Calculated properties

At the r2SCAN level, InAl2PAs2 in P3m1, trigonal (-1% axial strain in the [0001] direction) shows an energy relative to the unstrained cell of 0.987 meV/atom and a uniaxial stress, positive in tension of -1.322 GPa.